DFT results

crystal & case & method & remark & result \\
\hline
W(OH)Cl$_4$_ads → WOCl$_4$_ads + H_ads on silicon-terminated tetragonal WSi$_2$(112) & - & RPBE//rev-vdW-DF2 & this method puts whole depositions too far uphill; the surface itself rearranges & reaction energy at infinite separation of the adsorbed species -0.67 eV \\
COH(ads) → CO(ads) + H(ads) on CoAl(110) with mixed Al/Co termination & - & optB88-vdW//rev-vdW-DF2 & not checked against measurements & reaction energy at infinite separation of the adsorbed species -1.32 eV \\
the reaction CH2CC* + O* → CHCC* + OH* on Ru(10-11) & - & RPBE//rev-vdW-DF2 & not checked against measurements & reaction energy at infinite separation of the adsorbed species 0.50 eV \\
non-crystalline Si$_3$N$_4$ with 4.3 surface NH$_2$ and 4.3 surface NH per square nanometer & reaction MoCl5 → MoCl5* (in which the surface's Si-N bond parts), in-plane cell area 1.16 nm² & rev-vdW-DF2//r²SCAN+rVV10 & not checked against measurements; its edge-sharing tetrahedra may be unusually reactive; one patch of a glass that a learned potential made; the slab has a lower form & reaction energy to the adsorbed products, relative to the separated reactants -1.43 eV \\
surface reaction CH$_2$OH_ads → CH$_2$_ads + OH_ads over Ir(111) & - & optB88-vdW//rev-vdW-DF2 & not checked against measurements & reaction energy at infinite separation of the adsorbed species 0.13 eV \\
amorphous Al$_2$O$_3$ surface bearing 7.2 OH groups per nm² & reaction [C2H3O2]* + MoF6 → F* + [C2H3O2]MoF5* at a full inhibitor layer of acetic acid (bound by AcOH + OH* → C2H3O2* + H2O; 5.4 per nm²), in-plane cell area 1.11 nm² & r²SCAN+rVV10 & not checked against measurements; one patch of a glass that a learned potential made; other bonds change too; the reference layer relaxed to a lower form; the slab has a lower form & reaction energy to the adsorbed products, relative to the separated reactants 1.15 eV \\
bare (110) face of molybdenum & reaction imidazole → C3H3N2* + H* (by C-H scission), in-plane cell area 1.12 nm² & rev-vdW-DF2//r²SCAN+rVV10 & not checked against measurements & reaction energy from the separated reactants to the adsorbed products, with the surface annealed -2.91 eV \\
fragmentation of an adsorbed star-shaped C4 cluster into adsorbed CCC and a carbon adatom on silicon-terminated NiSi$_2$(111) & star-C4: three bare carbon atoms around a fourth & rev-vdW-DF2 & not checked against measurements; the surface itself rearranges & reaction energy at infinite separation of the adsorbed species -0.61 eV \\
Si(111), with one H on each top Si atom & etch step (*Si)GeHF2 → *SiF + GeHF(g) (GeHF leaving), 1.15 nm² cell & r²SCAN+rVV10 & this method missed its lab check on desorption & ΔE to the separated products 1.26 eV \\
the reaction WF2* + H* → WF* + HF* on W(110) & - & r²SCAN+rVV10//rev-vdW-DF2 & this method puts whole depositions too far uphill & reaction energy at infinite separation of the adsorbed species 2.04 eV \\
reaction Mo(CH3C(CH2)(CH3)N)((CH3)3CN)* → Mo((CH3)3CN)* + CH3C(CH2)(CH3)N* on Mo/N-terminated β-Mo2N(001) & - & r²SCAN+rVV10//rev-vdW-DF2 & this method puts whole depositions too far uphill; the program warned about an electronic state & reaction energy at infinite separation of the adsorbed species 1.35 eV \\
the reaction OCH(O)NCHO* → NCHO* + HCOO* on Cu(111) & - & RPBE//rev-vdW-DF2 & not checked against measurements & reaction energy at infinite separation of the adsorbed species -0.72 eV \\
dissociation of CH$_3$NH$_2$* into CH$_3$NH* and H* on the Si-terminated HfSi(210) surface (lattice parameters b < c < a) & - & RPBE//rev-vdW-DF2 & not checked against measurements & reaction energy at infinite separation of the adsorbed species 0.60 eV \\
the reaction CH3C(CH)CH2* → CH3CCH2* + CH* on N/Ti-terminated TiN(100) & - & RPBE//rev-vdW-DF2 & not checked against measurements & reaction energy at infinite separation of the adsorbed species 1.31 eV \\
amorphous SiO$_2$ surface bearing 4.1 OH groups per nm² & reaction O-H* + Hf(MeCp)2Me(OMe) → O-Hf(MeCp)2(OMe)* + CH4 (Hf(MeCp)2Me(OMe) = methoxo(methyl)bis(methylcyclopentadienyl)hafnium) at a full inhibitor layer of acetic acid (bound by AcOH + OH* → C2H3O2* + H2O; 3.4 per nm²), in-plane cell area 1.45 nm² & optB88-vdW//r²SCAN+rVV10 & not checked against measurements; a spectator ligand has slipped on or left its metal; one patch of a glass that a learned potential made; the slab has a lower form & reaction energy to the adsorbed products, relative to the separated reactants -1.36 eV; overall energy change of reaction from isolated reactants to isolated products -1.16 eV \\
SiCl$_4$(ads) → SiCl$_3$(ads) + Cl(ads) on CoSi$_2$(110) with mixed Co/Si termination & - & RPBE//rev-vdW-DF2 & not checked against measurements & reaction energy at infinite separation of the adsorbed species -0.53 eV \\
the reaction NH* → H* + N* on Al-terminated γ-TiAl(110) & - & RPBE//rev-vdW-DF2 & not checked against measurements & reaction energy at infinite separation of the adsorbed species -0.61 eV \\
CH$_3$CCHC(CH$_3$)O(ads) → CH$_3$CCHCCH$_3$(ads) + O(ads) on NiAl(110) with mixed Al/Ni termination & - & optB88-vdW//rev-vdW-DF2 & not checked against measurements & reaction energy at infinite separation of the adsorbed species -0.38 eV \\
H-covered Ge(111) & reaction SiHSiH3(g) + H* → SiH2(SiH3)* (insertion in a surface bond) at a surface Ge atom, 1.25 nm² cell & RPBE//r²SCAN+rVV10 & not checked against measurements; a structure isn't fully relaxed & reaction energy from separated reactants to product -2.43 eV \\
surface-fluorinated bixbyite-type Y$_2$O$_3$(111) with 3.1 F atoms/nm² in bridging positions & etch step HBr(g) → Br (on 3 Y) + H (on 1 O) (HBr splitting its H-Br bond, starting over Y and O), A$_{cell}$ = 1.94 nm² & r²SCAN+rVV10 & not checked against measurements & product energy relative to the separated reactants -2.86 eV \\
SiH$_2$I* → SiHI* + H* on the Si/Ti-terminated C54-TiSi$_2$(131) surface (lattice parameters a < b < c) & - & r²SCAN+rVV10//rev-vdW-DF2 & not checked against measurements & reaction energy at infinite separation of the adsorbed species -0.37 eV \\
the reaction COOH* → CO* + OH* on Al/Sc-terminated Al3Sc(111) & - & r²SCAN+rVV10//rev-vdW-DF2 & not checked against measurements & reaction energy at infinite separation of the adsorbed species -1.04 eV \\
the reaction AlCl3* → AlCl2* + Cl* on Al-terminated θ-CuAl2(001) & - & rev-vdW-DF2 & this method puts whole depositions too far uphill & reaction energy at infinite separation of the adsorbed species 0.07 eV \\
Ta(NH)Cl$_5$* → TaCl$_5$* + NH* on the N-terminated ε-TaN(10-11) surface & - & r²SCAN+rVV10//rev-vdW-DF2 & this method puts whole depositions too far uphill & reaction energy at infinite separation of the adsorbed species -1.25 eV \\